Computed values

Q: What does r2SCAN give for ordered Hf0.25Ti0.75Ru (space group Im-3m)?
A: The incompressibility is 222 GPa.